DFT results

- orthorhombic PbBiFeTiO$_6$ in Imm2, orthorhombic, (100) biaxial strain, ε = -1.5%: r2SCAN reciprocal of the direction-averaged inverse hole effective mass 0.521 mₑ, largest single-site spin moment (m$_{max}$) 4.020 μB, strain energy 4.199 meV per atom, average of the two in-plane principal stresses (tension taken as positive) -3.038 GPa
- tetragonal TaVC$_2$ in P4/mmm, tetragonal: r2SCAN θ$_D$ from the mean sound velocity 701.5 K
- tetragonal Ta$_3$Si$_5$C$_8$ in P$\bar{4}$, tetragonal: LDA volume 11.6 Å^3/atom
- fcc Ti: WC bulk modulus 117 GPa; vs lab value: Ti (phase not stated): bulk modulus = 109.5 GPa (80 K)